Calculations on CoRh$_{4}$ (I4/m) with PBEsol+SOC yield a N(E) within ~0.2 eV of E$_{F}$ of 1.415 states/eV per atom, a largest local magnetic moment (spin contribution) of 1.627 μB and a magnitude of the largest atomic orbital magnetic moment of 0.082 μB. With SG4, we obtain for SrCuO$_{2}$ (Cmcm) (at 15 GPa) a N(E) within ~0.2 eV of E$_{F}$ of 0.166 states/eV per atom. With DFT (r2SCAN), we obtain for Rh3Pd5 (I-4m2) a N(E) within ~0.2 eV of E$_{F}$ of 1.882 states/eV per atom. Calculations on PuNTe (P4/nmm) with DFT-PBEsol yield a N(E) within ~0.2 eV of E$_{F}$ of 1.740 states/eV per atom, a spin polarization near the Fermi level of 78.27 % and a largest local magnetic moment (spin contribution) of 3.924 μB. Calculations on Sn5Pb3Si2 (Imm2) (-3% biaxial strain in the (010) plane) with MVS yield a N(E) within ~0.2 eV of E$_{F}$ of 0.091 states/eV per atom. Calculations on ScIn$_{2}$Te$_{4}$ (R$\bar{3}$m) with optB88-vdW yield a N(E) within ~0.2 eV of E$_{F}$ of 0.499 states/eV per atom. Calculations on ZrSnSe2Te2 (P2/m) (on the lattice of TiSnSe2Te2) with rVV10 yield a N(E) within ~0.2 eV of E$_{F}$ of 0.492 states/eV per atom, an isotropic shear modulus μ (Hill approximation) of 13.11 GPa, a Young's modulus (Voigt–Reuss–Hill average) of 36.01 GPa and a Poisson's ratio ν$_{H}$ in the Hill approximation of 0.374. With DFT (LDA), we obtain for InBiS2 (R-3m) (+2.4% biaxial strain in the (0001) plane) a N(E) within ~0.2 eV of E$_{F}$ of 0.157 states/eV per atom and an avg. Fermi velocity v$_{F}$ of 10.28 10⁵ m/s.